rhombohedral SrAu₃ (R-3m, No. 166) | PBEsol | heat of formation -0.49 eV atom⁻¹
NiPdGe2 (P21/m) | PBEsol | heat of formation -0.34 eV atom⁻¹
tetragonal Ir₄MgZnTi₂ (I4/mmm, No. 139) | LDA (remark: doubtful: it includes the strain energy of another functional's geometry) | heat of formation -0.64 eV atom⁻¹
tetragonal CrCo₂CuN (P4/mmm, No. 123) | SevenNet-l3i5 (machine-learned potential) | heat of formation -0.13 eV atom⁻¹